Within r2SCAN, a Si dangling bond (backed by two Ge and one Si) with added OH near the interface of HfO2/SiO2 on Si0.75Ge0.25(001) strained to Si (0.6 Å deep in Si0.75Ge0.25 from interface 4, the bottom (001) face of Si0.75Ge0.25 in contact with SiO2) (remark: one site in one model; shallow levels aren't counted; a lower structure may be missing) is found to have a stable charge state across the Si0.75Ge0.25 band gap of 0.00 e.
Within HISS, an O vacancy near the interface of SiO2 on Si0.75Ge0.25(001) strained to Si (4.5 Å into the amorphous SiO2 from interface 2, at a site bonded to 2 Si) (remark: one site in one model; shallow levels aren't counted) is found to have a stable charge state across the Si0.75Ge0.25 band gap of 0.00 e.